DFT results

At the LDA level, polar orthorhombic (Pca21) Hf$_{0.5}$Zr$_{0.5}$O$_2$ with Pb on 3.12% of the cation sites and compensating vacancies on 1.56% of the O sites (stress-free, one quasi-random Zr16Hf15PbO63 cell) shows a direction-averaged clamped-strain static permittivity of 23.4, an ε$_{11}$^S (static, a = long axis) of 20.8, a constant-strain static dielectric constant, b-axis component of 24.8 and a clamped static relative permittivity along the polar axis c of 24.5.
At the r2SCAN+rVV10 level, monoclinic P21/c HfO$_2$ with 3.12% cation-site Ca doping and 1.56% of O sites vacant for charge compensation (clamped to the polar phase's (001) plane at 0% biaxial strain, in its own lowest orientation, one quasi-random Hf31CaO63 cell) (remark: not checked against measurements) shows a direction-averaged clamped-strain static permittivity of 17.1, a static ε^S$_{33}$ in the film frame, long axis along the normal and twofold axis in the plane of 14.6, a ⟨ε$_∞$⟩ of 4.54, a minimum principal value of the static relative permittivity tensor at fixed strain of 14.2, an intermediate principal static κ at fixed strain of 18.3 and a greatest principal value of the static relative permittivity tensor at zero strain change of 18.7.
According to PBEsol, C-doped SrTiO$_3$ perovskite (1 C replacing Ti per 4 f.u.) (stress-free, space group P1, pseudocubic axes a ≤ b ≤ c, single domain at 0 K and fixed strain) (remark: the same calculation in r2SCAN+rVV10 missed its lab check; the cell is polar, so this may be a frozen ferroelectric's response; omits the quantum motion that keeps real SrTiO3 non-polar) has a mean static dielectric constant ε$_0$ of 62.7, a total (electronic + ionic) dielectric constant along a of 35.3, a total (electronic + ionic) dielectric constant along b of 54.4 and a c-axis static κ of 98.4.
At the HSE06 level, monoclinic (P21/c) ZrO2 with La on 18.8% of the cation sites and compensating vacancies on 4.69% of the O sites (stress-free, one quasi-random Zr26La6O61 cell) shows a direction-averaged clamped-strain static permittivity of 21.0, a minimum principal value of the static relative permittivity tensor at fixed strain of 18.6, an intermediate principal static κ at fixed strain of 21.3 and a greatest principal value of the static relative permittivity tensor at zero strain change of 23.0.
According to r2SCAN+rVV10, aluminum and phosphorus co-doped tetragonal-phase HfO$_2$ (P42/nmc), at 6.25% and 6.25% of cation sites, respectively (stress-free, one quasi-random Hf28Al2P2O64 cell) (remark: this method missed its lab check; the tetragonal cell is distorted, and is tetragonal only on average) has a direction-averaged clamped-strain static permittivity of 26.4, a minimum principal value of the static relative permittivity tensor at fixed strain of 18.8, an intermediate principal static κ at fixed strain of 28.3 and a greatest principal value of the static relative permittivity tensor at zero strain change of 32.0.
At the r2SCAN level, monoclinic (P21/c) ZrO2 with Se on 1.56% of the anion sites (stress-free, Zr32O63Se cell) shows a direction-averaged clamped-strain static permittivity of 21.3, a minimum principal value of the static relative permittivity tensor at fixed strain of 17.3, an intermediate principal static κ at fixed strain of 22.2 and a greatest principal value of the static relative permittivity tensor at zero strain change of 24.3.
According to r2SCAN, polar orthorhombic (Pca21) ZrO2 with Al on 12.5% of the cation sites, Ti on 6.25% of the cation sites and compensating vacancies on 3.12% of the O sites (stress-free, one quasi-random Zr26Al4Ti2O62 cell) has a direction-averaged clamped-strain static permittivity of 25.5, an ε$_{11}$^S (static, a = long axis) of 20.9, a constant-strain static dielectric constant, b-axis component of 27.0 and a clamped static relative permittivity along the polar axis c of 28.5.
According to r2SCAN, monoclinic P21/c HfO$_2$ with 9.38% cation-site Zn doping and 4.69% of O sites vacant for charge compensation (stress-free, one quasi-random Hf29Zn3O61 cell) has a direction-averaged clamped-strain static permittivity of 17.3, a minimum principal value of the static relative permittivity tensor at fixed strain of 15.2, an intermediate principal static κ at fixed strain of 18.3 and a greatest principal value of the static relative permittivity tensor at zero strain change of 18.5.
At the PBEsol level, tetragonal (P42/nmc) HfO2 with Sn on 6.25% of the cation sites and uncompensated vacancies on 1.56% of the O sites (stress-free, one quasi-random Hf30Sn2O63 cell) (remark: the same calculation in r2SCAN+rVV10 missed its lab check; the tetragonal cell is distorted, and is tetragonal only on average) shows a direction-averaged clamped-strain static permittivity of 37.2, a minimum principal value of the static relative permittivity tensor at fixed strain of 20.6, an intermediate principal static κ at fixed strain of 43.6 and a greatest principal value of the static relative permittivity tensor at zero strain change of 47.4.
At the r2SCAN level, polar orthorhombic (Pca21) Hf0.5Zr0.5O2 with Sb on 12.5% of the cation sites and compensating vacancies on 3.12% of the O sites (stress-free, one quasi-random Hf14Zr14Sb4O62 cell) shows a direction-averaged clamped-strain static permittivity of 32.6, an ε$_{11}$^S (static, a = long axis) of 24.5, a constant-strain static dielectric constant, b-axis component of 30.3 and a clamped static relative permittivity along the polar axis c of 42.9.
According to PBEsol, tetragonal (P42/nmc) Hf0.5Zr0.5O2 with Gd on 12.5% of the cation sites and Nb on 12.5% of the cation sites (stress-free, one quasi-random Hf12Zr12Gd4Nb4O64 cell) (remark: the same calculation in r2SCAN+rVV10 missed its lab check) has a direction-averaged clamped-strain static permittivity of 38.6, a minimum principal value of the static relative permittivity tensor at fixed strain of 24.4, an intermediate principal static κ at fixed strain of 43.8 and a greatest principal value of the static relative permittivity tensor at zero strain change of 47.8.
According to r2SCAN+rVV10 with PBEsol's Born charges and ε∞, anatase-phase TiO$_2$ in which 1 Al and 1 V replace Ti atoms in a cell of 8 formula units (lowest arrangement found, stress-free, space group P2, the ideal anatase cell's axes a ≤ b, single domain at 0 K and fixed strain) (remark: this method missed its lab check; functionals disagree on whether it's polar; the cell is polar, so this may be a frozen ferroelectric's response) has a mean static dielectric constant ε$_0$ of 55.6, a total (electronic + ionic) dielectric constant along a of 66.1, a total (electronic + ionic) dielectric constant along b of 66.1 and a c-axis static κ of 34.7.
According to PBEsol, ZrO$_2$ in the monoclinic P21/c phase with cation-site fractions of 6.25% Gd and 3.12% Ge and a compensating O-site vacancy fraction of 1.56% (stress-free, one quasi-random Zr29Gd2GeO63 cell) has a direction-averaged clamped-strain static permittivity of 20.4, a minimum principal value of the static relative permittivity tensor at fixed strain of 17.1, an intermediate principal static κ at fixed strain of 21.1 and a greatest principal value of the static relative permittivity tensor at zero strain change of 22.9.
At the r2SCAN+rVV10 level, polar orthorhombic (Pca21) ZrO$_2$ with Gd on 6.25% of the cation sites and compensating vacancies on 1.56% of the O sites ((111) film at -1% biaxial strain, one quasi-random Zr30Gd2O63 cell) (remark: not checked against measurements) shows a direction-averaged clamped-strain static permittivity of 26.7, a static relative permittivity ε$_r$ along the film normal at constant strain of 25.8, a ⟨ε$_∞$⟩ of 4.98, an ε$_{11}$^S (static, a = long axis) of 20.8, a constant-strain static dielectric constant, b-axis component of 26.5 and a clamped static relative permittivity along the polar axis c of 32.8.
According to LDA, polar orthorhombic (Pca21) ZrO2 with Si on 12.5% of the cation sites, with the dopants filling adjacent cation planes in turn, normal to the polar phase's a axis (stress-free, Zr28Si4O64 cell) has a direction-averaged clamped-strain static permittivity of 28.3, an ε$_{11}$^S (static, a = long axis) of 20.4, a constant-strain static dielectric constant, b-axis component of 27.7 and a clamped static relative permittivity along the polar axis c of 36.7.
According to r2SCAN, tetragonal (P42/nmc) ZrO2 (clamped to the polar phase's (001) plane at +1% biaxial strain, in its own lowest orientation) (remark: the same calculation in r2SCAN+rVV10 missed its lab check) has a direction-averaged clamped-strain static permittivity of 73.9, a static relative permittivity perpendicular to the film plane, strain held fixed, 4-fold axis lying in the plane of 98.1, a minimum principal value of the static relative permittivity tensor at fixed strain of 17.4, an intermediate principal static κ at fixed strain of 98.0 and a greatest principal value of the static relative permittivity tensor at zero strain change of 106.2.
According to r2SCAN+rVV10, ZrO$_2$:Sc,F (P21/c monoclinic) with 6.25% cation-site Sc and 3.12% anion-site F (stress-free, one quasi-random Zr30Sc2O62F2 cell) has a direction-averaged clamped-strain static permittivity of 19.2, a minimum principal value of the static relative permittivity tensor at fixed strain of 16.0, an intermediate principal static κ at fixed strain of 20.2 and a greatest principal value of the static relative permittivity tensor at zero strain change of 21.4.
At the LDA level, polar orthorhombic Hf$_{0.5}$Zr$_{0.5}$O$_2$ (space group Pca2_1) with 12.5% of the cations replaced by Nb and 6.25% of the anions replaced by N (stress-free, one quasi-random Hf14Zr14Nb4O60N4 cell) shows a direction-averaged clamped-strain static permittivity of 25.1, an ε$_{11}$^S (static, a = long axis) of 22.1, a constant-strain static dielectric constant, b-axis component of 27.2 and a clamped static relative permittivity along the polar axis c of 25.9.
At the r2SCAN+rVV10 with PBEsol's Born charges and ε∞ level, Sn-doped CaTiO$_3$ perovskite (6 Sn replacing Ti per 8 f.u.) (one quasi-random cell, stress-free, space group P21, pseudocubic axes a ≤ b ≤ c, single domain at 0 K and fixed strain) (remark: this method missed its lab check; r2SCAN+rVV10 overestimates undoped CaTiO3's permittivity) shows a mean static dielectric constant ε$_0$ of 21.8, a total (electronic + ionic) dielectric constant along a of 26.3, a total (electronic + ionic) dielectric constant along b of 19.4 and a c-axis static κ of 19.8.
At the LDA level, aluminum-doped monoclinic HfO$_2$ (P21/c) with a dopant cation fraction of 6.25%, compensating oxygen vacancies at a site fraction of 1.56% and the dopants filling neighboring cation planes one by one along the polar phase's c direction (stress-free, Hf30Al2O63 cell) shows a direction-averaged clamped-strain static permittivity of 18.2, a minimum principal value of the static relative permittivity tensor at fixed strain of 15.1, an intermediate principal static κ at fixed strain of 19.2 and a greatest principal value of the static relative permittivity tensor at zero strain change of 20.5.
At the PBEsol level, polar orthorhombic (Pca21) ZrO2 with Si on 6.25% of the cation sites ((001) film at -2% biaxial strain, one quasi-random Zr30Si2O64 cell) (remark: not checked against measurements) shows a direction-averaged clamped-strain static permittivity of 30.1, a static relative permittivity ε$_r$ along the film normal at constant strain of 39.5, a ⟨ε$_∞$⟩ of 5.42, an ε$_{11}$^S (static, a = long axis) of 20.6, a constant-strain static dielectric constant, b-axis component of 30.2 and a clamped static relative permittivity along the polar axis c of 39.5.
According to LDA, anatase TiO2 with 2 Al for Ti and 1 O vacancy in 8 formula units (lowest arrangement found, (101) film at 0% biaxial strain, space group P-1, the ideal anatase cell's axes, single domain at 0 K and fixed strain) (remark: the same calculation in r2SCAN+rVV10 missed its lab check; the anatase cell is partly reconstructed; for one orientation of the dopants; its symmetry isn't settled) has a mean static dielectric constant ε$_0$ of 18.7, a total (electronic + ionic) out-of-plane dielectric constant of 16.1, a total (electronic + ionic) dielectric constant along a of 16.8, a total (electronic + ionic) dielectric constant along b of 20.7 and a c-axis static κ of 18.4.
According to PBEsol, polar orthorhombic (Pca21) HfO$_2$ with Mg on 3.12% of the cation sites and compensating vacancies on 1.56% of the O sites ((111) film at 0% biaxial strain, one quasi-random Hf31MgO63 cell) (remark: not checked against measurements) has a direction-averaged clamped-strain static permittivity of 22.1, a static relative permittivity ε$_r$ along the film normal at constant strain of 22.4, a ⟨ε$_∞$⟩ of 5.06, an ε$_{11}$^S (static, a = long axis) of 19.7, a constant-strain static dielectric constant, b-axis component of 24.0 and a clamped static relative permittivity along the polar axis c of 22.6.
According to r2SCAN+rVV10 with PBEsol's Born charges and ε∞, a superlattice built from repeated rutile TiO$_2$/ZrO$_2$ (100) bilayers (1 and 1 cation planes in turn, stress-free, space group Cmc21, the ideal rutile cell's axes, single domain at 0 K and fixed strain) (remark: this method missed its lab check; the cell is polar, so this may be a frozen ferroelectric's response; undoped rutile TiO2 comes out much too soft) has a mean static dielectric constant ε$_0$ of 43.0, a zero-frequency relative permittivity along the layer normal of 42.2, a total (electronic + ionic) dielectric constant along a of 42.2, a total (electronic + ionic) dielectric constant along b of 42.2 and a c-axis static κ of 44.6.
According to HSE06, ZrO$_2$ in the tetragonal P42/nmc phase with 12.5% silicon substitution on the cation sublattice (stress-free, one quasi-random Zr28Si4O64 cell) (remark: the same calculation in r2SCAN+rVV10 missed its lab check; the tetragonal cell is distorted, and is tetragonal only on average) has a direction-averaged clamped-strain static permittivity of 27.4, a minimum principal value of the static relative permittivity tensor at fixed strain of 18.9, an intermediate principal static κ at fixed strain of 30.8 and a greatest principal value of the static relative permittivity tensor at zero strain change of 32.6.
According to LDA, polar orthorhombic (Pca21) HfO$_2$ with Gd on 6.25% of the cation sites and compensating vacancies on 1.56% of the O sites ((111) film at -1% biaxial strain, one quasi-random Hf30Gd2O63 cell) (remark: not checked against measurements) has a direction-averaged clamped-strain static permittivity of 20.8, a static relative permittivity ε$_r$ along the film normal at constant strain of 21.3, a ⟨ε$_∞$⟩ of 5.11, an ε$_{11}$^S (static, a = long axis) of 18.5, a constant-strain static dielectric constant, b-axis component of 22.5 and a clamped static relative permittivity along the polar axis c of 21.5.
At the LDA level, indium and niobium co-doped tetragonal-phase HfO$_2$ (P42/nmc), at 3.12% and 3.12% of cation sites, respectively (stress-free, one quasi-random Hf30InNbO64 cell) (remark: the same calculation in r2SCAN+rVV10 missed its lab check; functionals disagree widely) shows a direction-averaged clamped-strain static permittivity of 63.9, a minimum principal value of the static relative permittivity tensor at fixed strain of 18.2, an intermediate principal static κ at fixed strain of 83.0 and a greatest principal value of the static relative permittivity tensor at zero strain change of 90.6.
At the HSE06 level, ZrO$_2$:Ca,Nb (3.12 and 6.25 cat%, respectively) in the monoclinic P21/c phase (stress-free, one quasi-random Zr29Nb2CaO64 cell) shows a direction-averaged clamped-strain static permittivity of 20.2, a minimum principal value of the static relative permittivity tensor at fixed strain of 16.6, an intermediate principal static κ at fixed strain of 21.1 and a greatest principal value of the static relative permittivity tensor at zero strain change of 22.9.
At the HSE06 level, lanthanum and niobium co-doped tetragonal-phase ZrO$_2$ (P42/nmc), at 6.25% and 6.25% of cation sites, respectively (stress-free, one quasi-random Zr28La2Nb2O64 cell) (remark: the same calculation in r2SCAN+rVV10 missed its lab check) shows a direction-averaged clamped-strain static permittivity of 47.4, a minimum principal value of the static relative permittivity tensor at fixed strain of 21.3, an intermediate principal static κ at fixed strain of 56.1 and a greatest principal value of the static relative permittivity tensor at zero strain change of 64.9.
At the PBEsol level, Ba-doped SrTiO$_3$ perovskite (1 Ba replacing Sr per 4 f.u.) ((001) film at +1% biaxial strain, space group Pmm2, pseudocubic axes a ≤ b, single domain at 0 K and fixed strain) (remark: the same calculation in r2SCAN+rVV10 missed its lab check; for one orientation of the dopants; the cell is polar, so this may be a frozen ferroelectric's response; its symmetry isn't settled; omits the quantum motion that keeps real SrTiO3 non-polar) shows a mean static dielectric constant ε$_0$ of 130, a total (electronic + ionic) out-of-plane dielectric constant of 235, a total (electronic + ionic) dielectric constant along a of 77.6, a total (electronic + ionic) dielectric constant along b of 77.6 and a c-axis static κ of 235.
According to r2SCAN+rVV10 with PBEsol's Born charges and ε∞, perovskite SrTiO3 with 5 Ca for Sr in 8 formula units (one quasi-random cell, stress-free, space group Pm, pseudocubic axes a ≤ b ≤ c, single domain at 0 K and fixed strain) (remark: this method missed its lab check; the perovskite cell's tilts and polarity may come from its cation order; the cell is polar, so this may be a frozen ferroelectric's response; omits the quantum motion that keeps real SrTiO3 non-polar) has a mean static dielectric constant ε$_0$ of 209, a total (electronic + ionic) dielectric constant along a of 338, a total (electronic + ionic) dielectric constant along b of 146 and a c-axis static κ of 143.
According to PBEsol, polar orthorhombic (Pca21) ZrO$_2$ with Y on 12.5% of the cation sites and compensating vacancies on 3.12% of the O sites ((001) film at +2% biaxial strain, one quasi-random Zr28Y4O62 cell) (remark: not checked against measurements; a more distorted form of the stress-free polar phase is lower) has a direction-averaged clamped-strain static permittivity of 28.2, a static relative permittivity ε$_r$ along the film normal at constant strain of 30.8, a ⟨ε$_∞$⟩ of 5.28, an ε$_{11}$^S (static, a = long axis) of 23.6, a constant-strain static dielectric constant, b-axis component of 30.3 and a clamped static relative permittivity along the polar axis c of 30.8.